DFT results

Task: estimate the DFT-r2SCAN result for Hf5ZrN6 [P2/m, no. 10].
Answer: density of states within about 0.4 eV of the Fermi energy 0.290 states/eV per atom

Task: estimate the PW91 result for CdMgTe2 [P4/mmm] (remark: doubtful).
Answer: density of states within about 0.4 eV of the Fermi energy 0.215 states/eV per atom

Task: estimate the DFT-PBE result for PbAs2Sb2O9 [I4/mmm, no. 139] (at 10 GPa) (remark: doubtful).
Answer: density of states within about 0.4 eV of the Fermi energy 0.086 states/eV per atom

Task: estimate the DFT-r2SCAN result for LaThRu6B4 [P6/mmm, no. 191] (-3% biaxial strain in the (10-10) plane, other dimensions held).
Answer: density of states within about 0.4 eV of the Fermi energy 0.608 states/eV per atom, energy difference ΔE with respect to the unstrained lattice 43.22 meV atom⁻¹ and average in-plane stress (σ_xx + σ_yy)/2 (tensile > 0) -18.47 GPa

Q: What does DFT-r2SCAN give for AgAlTe2O8 [P2/c, no. 13] (on the lattice of AgAlW2O8)?
A: The density of states within about 0.4 eV of the Fermi energy is 0.232 states/eV per atom.

Q: What does rSCAN give for Hf3CN2 [C2/m]?
A: The density of states within about 0.4 eV of the Fermi energy is 0.246 states/eV per atom.

Q: What does DFT (LDA) give for AgInI4 [P-3m1, no. 164]?
A: The density of states within about 0.4 eV of the Fermi energy is 0.721 states/eV per atom.

Q: What does vdW-DF-cx give for Zr2TiMoSe8 [P2/m, no. 10] (-4.5% uniaxial strain along [010]) (remark: doubtful: the average over energy may be far from the value at the Fermi level itself, and can even change the other way)?
A: The density of states within about 0.4 eV of the Fermi energy is 0.463 states/eV per atom.

Q: What does DFT-PBEsol give for NbW3O8 [Cm, no. 8] (on the lattice of NbV3O8) (remark: doubtful: a control may not isolate what it is meant to, or may not be quite as described)?
A: The density of states within about 0.4 eV of the Fermi energy is 0.396 states/eV per atom.

Task: estimate the BLYP+U result for NiHgF3 [Pm-3m] (no spin).
Answer: density of states within about 0.4 eV of the Fermi energy 0.708 states/eV per atom

Q: What does DFT (LDA) give for VW2MoS8 [P3m1, no. 156] (at 1 GPa)?
A: The density of states within about 0.4 eV of the Fermi energy is 0.208 states/eV per atom and the maximum site-projected spin moment is 0.000 μB.

Q: What does DFT-PBEsol give for Mn3FeNi12 [P4/mmm, no. 123]?
A: The density of states within about 0.4 eV of the Fermi energy is 0.940 states/eV per atom, the spin polarization P close to the Fermi level is 6.12 % and the maximum site-projected spin moment is 2.946 μB.